Calculated properties

Q: What does r²SCAN give for Mg8PdIn2 in #139?
A: The plasma frequency is 5.26 eV, the rms Fermi velocity is 8.73 ×10⁵ m/s, the resistivity times mean free path is 16.5 ×10⁻¹⁶ Ω m², the lowest plasma frequency is 4.21 eV, the highest plasma frequency is 5.71 eV and the resistivity times mean free path along best axis is 14.2 ×10⁻¹⁶ Ω m².